Simulation summary

tetragonal ordered Sc₀.₂₅Ga₀.₂₅Al₀.₅N [No. 99], at 6 GPa by r2SCAN → ΔV/V -2.370 %
trigonal ZnNbF₆ [No. 149], at 5 GPa by r2SCAN → ΔV/V -7.382 %
rhombohedral In₅Ga₂P₅As₂ [No. 160], at 3 GPa by HSE06 → ΔV/V -3.888 %
cubic LiCu₂Si [No. 225], at 5 GPa by PBEsol (remark: doubtful) → ΔV/V -3.814 %
trigonal ordered Ge₀.₂₅Si₀.₇₅ [No. 156], at 2 GPa by r2SCAN → ΔV/V -2.067 %
trigonal NaSrInF₆ [No. 149], at 10 GPa by r2SCAN → ΔV/V -13.96 %
CuPt-ordered InAlP2 [R3m], at 3 GPa by r2SCAN → ΔV/V -3.486 %
tetragonal Co₄Zn [No. 87], at 12 GPa by r2SCAN → ΔV/V -5.472 %
rhombohedral In₂Te [No. 166], at 2 GPa by r2SCAN → ΔV/V -6.276 %
rhombohedral CaZn₃SeTe₃ [No. 160], at 6 GPa by r2SCAN → ΔV/V -10.16 %
tetragonal ordered Hf₀.₅Zr₁.₅Pd [No. 99], at 4 GPa by r2SCAN → ΔV/V -2.845 %
rhombohedral SiP [No. 160], at 2 GPa by r2SCAN+D3(BJ) → ΔV/V -5.006 %